Simulation summary

1. Tl₂Pd in I4/mcm, (101) facet, 10.9 Å film: DFT-r2SCAN mean NN distance 2.819 angstrom, slab thickness between the outermost nuclei 9.782 angstrom, shortest interatomic distance d_min 2.735 angstrom
2. Ti4Co5Ag in P4/mmm, (110) surface, 8.4 Å film: DFT-r2SCAN mean NN distance 2.394 angstrom, slab thickness between the outermost nuclei 6.453 angstrom, shortest interatomic distance d_min 2.226 angstrom
3. Ti4Mo in I4/m, (100) surface, 3.6 Å film: DFT-r2SCAN mean NN distance 2.642 angstrom, slab thickness between the outermost nuclei 2.348 angstrom, shortest interatomic distance d_min 2.605 angstrom
4. ordered Hf₀.₅Zr₁.₅N in Amm2, (010) facet, 11.4 Å film: DFT-r2SCAN mean NN distance 2.224 angstrom, slab thickness between the outermost nuclei 10.45 angstrom, shortest interatomic distance d_min 2.174 angstrom
5. NiLaCa₂ in P4mm, (110) facet, 7.5 Å film: DFT-r2SCAN mean NN distance 3.089 angstrom, slab thickness between the outermost nuclei 5.553 angstrom, shortest interatomic distance d_min 2.684 angstrom
6. Ti3IrCo2 in P-3m1, (10-10) surface, 3.7 Å film: DFT-PBEsol mean NN distance 2.328 angstrom, slab thickness between the outermost nuclei 2.350 angstrom, shortest interatomic distance d_min 2.134 angstrom
7. Fe₅TaTi₄ in P4/mmm, (110) facet, 6.2 Å film: DFT-PBEsol mean NN distance 2.486 angstrom, slab thickness between the outermost nuclei 4.349 angstrom, shortest interatomic distance d_min 2.417 angstrom
8. VGeSb in P4/nmm, (100) facet, 5.4 Å film: DFT-PBEsol mean NN distance 2.630 angstrom, slab thickness between the outermost nuclei 3.761 angstrom, shortest interatomic distance d_min 2.550 angstrom
9. W₃Ta₅ in P4/mmm, (110) facet, 6.8 Å film: DFT-r2SCAN mean NN distance 2.731 angstrom, slab thickness between the outermost nuclei 4.521 angstrom, shortest interatomic distance d_min 2.719 angstrom
10. AlYLaMg, film with its surfaces parallel to the (110) planes, about 8 Å thick, with Ce for the outermost La: DFT-PBEsol mean NN distance 3.151 angstrom, thickness between the outermost atoms 5.679 angstrom, d_NN between a substituted site and the rest of the film 3.115 angstrom
11. ordered MoSe₀.₅S₁.₅ in Pm, freestanding sheet, 1 layer: HSE06+D3 mean NN distance 2.401 angstrom, thickness between the outermost atoms 3.251 angstrom, a-axis length 3.168 angstrom, unit-cell parameter b 5.484 angstrom
12. Au₃Pd₈ in C2/m, (100) facet, 8.5 Å film: DFT-r2SCAN mean NN distance 2.734 angstrom, slab thickness between the outermost nuclei 7.872 angstrom, shortest interatomic distance d_min 2.677 angstrom
13. ordered Mg₀.₂Cd₀.₈O in I4/mmm, (001) facet, 11.5 Å film: DFT-HSE06 mean NN distance 2.239 angstrom, slab thickness between the outermost nuclei 9.183 angstrom, shortest interatomic distance d_min 2.136 angstrom
14. AgLi₂NaI₄ in I4̄2m, (100) facet, 9.9 Å film: DFT-PBEsol mean NN distance 2.730 angstrom, slab thickness between the outermost nuclei 9.944 angstrom, shortest interatomic distance d_min 2.583 angstrom
15. Ru₃NbTa₂ in P4/mmm, (110) facet, 8.6 Å film: DFT-r2SCAN mean NN distance 2.625 angstrom, slab thickness between the outermost nuclei 6.783 angstrom, shortest interatomic distance d_min 2.532 angstrom
16. AgAl7 in R-3m, (11-20) surface, 5.7 Å film: DFT-r2SCAN mean NN distance 2.739 angstrom, slab thickness between the outermost nuclei 4.261 angstrom, shortest interatomic distance d_min 2.681 angstrom
17. Zn₃Cd₂S₂Se₃ in R3m, (112̄0) facet, 8.0 Å film: DFT-HSE06 mean NN distance 2.400 angstrom, slab thickness between the outermost nuclei 7.018 angstrom, shortest interatomic distance d_min 2.274 angstrom
18. ordered Ga₀.₅Al₀.₅Bi in I4̄2d, (110) facet, 6.7 Å film: DFT-r2SCAN mean NN distance 2.750 angstrom, slab thickness between the outermost nuclei 5.046 angstrom, shortest interatomic distance d_min 2.740 angstrom
19. chromium diarsenide (CrAs₂) in Cmc2₁, (010) facet, 22.7 Å film: DFT-r2SCAN mean NN distance 2.439 angstrom, slab thickness between the outermost nuclei 21.89 angstrom, shortest interatomic distance d_min 2.403 angstrom
20. MgNb2Rh3 in P4/mmm, (110) surface, 4.1 Å film: DFT-r2SCAN mean NN distance 2.622 angstrom, slab thickness between the outermost nuclei 2.312 angstrom, shortest interatomic distance d_min 2.525 angstrom
21. AgGa2AsSe2 in I-4m2, (100) surface, 6.0 Å film: DFT-r2SCAN mean NN distance 2.445 angstrom, slab thickness between the outermost nuclei 4.683 angstrom, shortest interatomic distance d_min 2.344 angstrom
22. alpha-iron disilicide, (110) facet, 7.6 Å film: DFT-r2SCAN mean NN distance 2.284 angstrom, slab thickness between the outermost nuclei 5.878 angstrom, shortest interatomic distance d_min 2.251 angstrom
23. BaO₃ in Aea2, (010) facet, 3.6 Å film: DFT-HSE06 mean NN distance 1.730 angstrom, slab thickness between the outermost nuclei 1.855 angstrom, shortest interatomic distance d_min 1.429 angstrom
24. ZnNi₄ in I4/m, (110) facet, 11.7 Å film: DFT-PBEsol mean NN distance 2.411 angstrom, slab thickness between the outermost nuclei 10.70 angstrom, shortest interatomic distance d_min 2.354 angstrom
25. ordered Zr₀.₇₅Ti₀.₂₅Rh in P4/mmm, (110) facet, 4.4 Å film: DFT-r2SCAN mean NN distance 2.632 angstrom, slab thickness between the outermost nuclei 2.354 angstrom, shortest interatomic distance d_min 2.497 angstrom
26. NiRu₂Mo, film with its surfaces parallel to the (100) planes, about 8 Å thick ({11-20} on the underlying hexagonal axes), with Cu for the outermost Ni: DFT-PBEsol mean NN distance 2.555 angstrom, thickness between the outermost atoms 6.712 angstrom, d_NN between a substituted site and the rest of the film 2.538 angstrom
27. SnRuCa in P4/nmm, (100) facet, 13.5 Å film: DFT-r2SCAN mean NN distance 2.748 angstrom, slab thickness between the outermost nuclei 11.41 angstrom, shortest interatomic distance d_min 2.606 angstrom
28. wolframite-type iron(II) molybdate in P2/c, (001) facet, 7.3 Å film: DFT-r2SCAN mean NN distance 1.820 angstrom, slab thickness between the outermost nuclei 7.529 angstrom, shortest interatomic distance d_min 1.692 angstrom
29. AuPdLaCa in F4̄3m, (110) facet, 7.6 Å film: DFT-r2SCAN mean NN distance 3.028 angstrom, slab thickness between the outermost nuclei 5.264 angstrom, shortest interatomic distance d_min 2.898 angstrom
30. Mg2La3In4 in C2/m, (001) surface, 17.2 Å film: DFT-r2SCAN mean NN distance 3.048 angstrom, slab thickness between the outermost nuclei 14.91 angstrom, shortest interatomic distance d_min 2.877 angstrom
31. CoFe₃Mn in Cm, (010) facet, 5.9 Å film: DFT-PBEsol mean NN distance 2.374 angstrom, slab thickness between the outermost nuclei 3.919 angstrom, shortest interatomic distance d_min 2.351 angstrom
32. LiCdI3 in C2/m, sheet, 1 layer: HSE06+D3 mean NN distance 2.806 angstrom, thickness between the outermost atoms 10.14 angstrom, a-axis length 4.323 angstrom, unit-cell parameter b 14.58 angstrom